With r²SCAN+rVV10, we obtain for C4H4CdN10 (Pbcn, orthorhombic) (at T = 300 K) a lattice thermal conductivity (a) of 1.9 W/(m K), a lattice thermal conductivity (b) of 2.0 W/(m K) and a lattice thermal conductivity (c) of 2.7 W/(m K).

With r2SCAN, we obtain for Cs3(B12H12)Cl (R-3m, rhombohedral) (at T = 300 K) a lattice thermal conductivity of 0.50 W/(m K), an isotopically pure lattice thermal conductivity of 0.50 W/(m K), a lattice thermal conductivity in 100 nm grains of 0.43 W/(m K) and a lattice thermal diffusivity of 0.37 mm²/s.

Calculations on MgSe2O7 (P-1, triclinic) (at T = 300 K) with r2SCAN yield a lattice thermal conductivity of 2.2 W/(m K), an isotopically pure lattice thermal conductivity of 2.2 W/(m K), a lattice thermal conductivity in 100 nm grains of 1.8 W/(m K), a lattice thermal diffusivity of 1.1 mm²/s and a heat capacity weighted anharmonic linewidth percent of frequency of 2.4.

Calculations on Na2ZnB6O11 (C2/c, monoclinic) (at T = 300 K) with r2SCAN yield a lattice thermal conductivity (a) of 1.0 W/(m K).

With r2SCAN, we obtain for Sr2BN2I (P21/m) (at 600 K) a lattice thermal conductivity (b) of 1.7 W/(m K).

Calculations on BaSb2B2O7 (R32, rhombohedral) (at T = 300 K) with r2SCAN yield a lattice thermal conductivity of 1.7 W/(m K), an isotopically pure lattice thermal conductivity of 1.7 W/(m K), a lattice thermal conductivity in 100 nm grains of 1.5 W/(m K), a lattice thermal diffusivity of 0.85 mm²/s and a heat capacity weighted anharmonic linewidth percent of frequency of 3.7.

With r²SCAN+rVV10, we obtain for TeS (P1, triclinic) (at T = 300 K) a lattice thermal conductivity (a) of 1.3 W/(m K), a lattice thermal conductivity (b) of 1.1 W/(m K) and a lattice thermal conductivity (c) of 2.2 W/(m K).

Calculations on Ge3Sb4O12 (I-43d, cubic) (at T = 300 K) with r2SCAN yield a lattice thermal conductivity of 2.7 W/(m K), a lattice thermal conductivity in 100 nm grains of 1.8 W/(m K), a lattice thermal diffusivity of 1.3 mm²/s and a tunnelling percent of conductivity of 16.